Computed values

Calculations on the recoil ejection of OH from the surface of α-cristobalite SiO2(101) with 4.9 single silanols per nm² (single trajectory, recoil energy 7.357 eV, whole OH group kicked along the outward surface normal, 1 O–Si bond to the surface, group's O atom 0.18 Å below the topmost atom, 1.63 nm² cell, 0 K) with r2SCAN molecular dynamics yield a vertical displacement of OH at 6.15 fs of 0.53 Å, a vertical displacement of OH at 13.55 fs of 1.05 Å, a vertical displacement of OH at 22.46 fs of 1.52 Å, a vertical displacement of OH at 35.96 fs of 2.05 Å, a vertical displacement of OH at 50.96 fs of 2.50 Å and a vertical displacement of OH at 70.46 fs of 3.00 Å.
Calculations on TaPtTe5 (Cmcm) (r2SCAN structure, axes a < b < c) with HSE06 (remark: without dispersion, so weakly bound layers or chains may lie too far apart) yield a ballistic conductance per unit area across the (001) plane of 0.183 ×10¹⁵ S/m², a ballistic conductance per unit area across the (100) plane of 0.256 ×10¹⁵ S/m², a ballistic conductance per unit area across the (010) plane of 0.0294 ×10¹⁵ S/m², a ballistic conductance per unit area across the (110) plane of 0.249 ×10¹⁵ S/m², a ballistic conductance per unit area across the (101) plane of 0.253 ×10¹⁵ S/m² and a ballistic conductance per unit area across the (011) plane of 0.125 ×10¹⁵ S/m².
Calculations on an extra Cu atom in densified amorphous SiO2 (charge +1, Fermi level at mid-gap, mean over cells' lowest sites) with PBEsol on r2SCAN geometries (remark: not checked against measurements; the glass is a bond-switching model) yield a formation energy with μ_Cu = E(bulk Cu) of 2.05 eV and a solution energy relative to a free Cu atom of -2.02 eV.
With PBEsol on r2SCAN geometries, we obtain for Rh on Mo's site in amorphous Mo2C (mean over sites) (remark: not checked against measurements; a learned potential made the glass) a formation energy of the substitutional atom, bulk Rh and Mo references of 0.11 eV.
Calculations on the aqueous cleavage of the Ge-O bond of GeCl(OH)2-OGeH3 (a cluster model of GeO2) by HF (3 further explicit waters, etchant at 1 mol/L, associative path) with ωB97M-V/SMD//B3LYP-D4 (remark: this method missed its lab check; the change with temperature is unreliable) yield a largest free energy barrier at 80 °C measured from the reactants or any preceding minimum of 43.3 kJ/mol and a log10 of the Eyring rate constant per bond (s⁻¹) at 80 °C and 1 M etchant of 6.5.
With PBEsol ΔSCF on HSE06 geometries, we obtain for an Al atom (bonded to 1 O at 1.78 Å and 3 N at 1.84 to 1.95 Å; 0.8 Å into the amorphous Si3N4 from the interface) in a stack of amorphous Al2O3 on amorphous Si3N4 (remark: atoms' shifts narrowly missed their lab check; one small model of the interface; the frozen core made Al's shifts 12% off in test molecules; the band offset between the layers probably has the wrong sign) a ΔBE(Al 2p) vs. the amorphous Al2O3 interior mean of -0.74 eV, an initial-state contribution to the Al 2p core-level shift relative to the mean line inside the amorphous Al2O3 of -0.31 eV and a core-hole screening contribution to the Al 2p shift with respect to the average line in the interior of the amorphous Al2O3 of -0.43 eV.
Calculations on Hf0.5Zr0.5O2 (Pca2₁) doped with Ce at 3.12% of the cation sublattice (σ = 0, Zr16Hf15CeO64 SQS (one configuration), monodomain, direction 1 = longest axis, direction 3 = +P defined from the fluorite structure) with HSE06 (remark: not checked against measurements) yield an e33 of -1.39 C/m², an e31 of -1.93 C/m², an e32 of -1.61 C/m², an e15 of -0.30 C/m² and an e24 of 0.59 C/m².
With DD-r2SCAN, we obtain for a Li atom occupying a Hf lattice site in monoclinic HfO2 (most stable geometry for each charge state) (remark: not checked against measurements) a lowest principal elastic dipole moment at charge -3 and E_F = E_v (positive sign: defect expands the lattice) of 1.9 eV, an intermediate principal value of the elastic dipole tensor (positive = expansive) for charge state -3, Fermi level at the VBM of 4.3 eV and a most positive principal value of the elastic dipole tensor for charge state -3, Fermi level pinned at the VBM (positive for an expansive defect) of 16.6 eV.
Calculations on the reaction Br* + H* → HBr(g) (recombinative desorption) at two neighbouring top atoms (Si-Br and Ge-H) on H-terminated Si(111) except at the reaction site (lateral cell area of 1.15 nm²) with HSE06-D3(BJ)//r2SCAN+rVV10 (remark: r2SCAN+rVV10 missed its lab check on barriers; a state with two lone dangling bonds may have a lower, spin-polarized form; the saddle may be that of another motion) yield a reaction barrier of 2.69 eV, a reverse activation barrier measured from the adsorbed final state of 0.05 eV and a ΔE‡_overall, largest rise from any state to a subsequent one, desorption step included of 3.06 eV.
With r2SCAN+rVV10, we obtain for AlN (wurtzite), In content 33.3% of cation sites (fully relaxed, single Al32In16N48 SQS) a mass per unit volume of 4.907 g cm⁻³, an effective frequency of polar phonons polarised perpendicular to c of 586 1/cm and an effective polar phonon frequency for E ∥ c of 548 1/cm.
Calculations on the gas-phase reaction AlH2Br → AlH + HBr with transition-state theory on ωB97M-V//PBE0-D3(BJ) with Lindemann falloff (remark: this method missed its lab check on main-group rates) yield a log10(k/s⁻¹) at 300 °C and 100 Pa N2 of -14.2.
With HSE06 on r2SCAN geometries, we obtain for an O atom (bonded to 1 In and 2 Ga; 3.18 Å from the defect) at an O vacancy (charge +2; the missing O was bonded to 4 Ga; nearest metals Ga at 2.1 Å, Ga at 2.1 Å, Ga at 2.1 Å, Ga at 2.2 Å and Ga at 3.3 Å) in amorphous indium gallium oxide with an atomic In:Ga ratio of 1:2 (remark: such values missed their lab check; a learned potential made the glass) a ¹⁷O QCC (C_Q) of 5.91 MHz.